intermetallic Y2Zn6In (No. 164) / PET-MAD-S 1.6 (machine-learned potential) / elastic stiffness constant C44: 34.63 GPa / polycrystalline Poisson's ratio ν (Hill average): 0.337 / speed of sound (longitudinal, polycrystalline): 3.940 km s⁻¹ / transverse acoustic velocity v_T in polycrystalline form: 1.954 km s⁻¹ / θ_D from elastic constants: 246.6 K
AsSc2Se (No. 194) / PET-OMat-S (machine-learned potential) / elastic stiffness constant C44: 63.14 GPa / polycrystalline Poisson's ratio ν (Hill average): 0.237 / speed of sound (longitudinal, polycrystalline): 5.495 km s⁻¹ / transverse acoustic velocity v_T in polycrystalline form: 3.226 km s⁻¹ / θ_D from elastic constants: 386.9 K